Calculated properties

Q: What does MACE-MPA-0 (machine-learned potential) give for CoPtNiAl3 (space group C2/m)?
A: The softest optical mode frequency at q = 0 (negative if unstable) is 71.07 1/cm.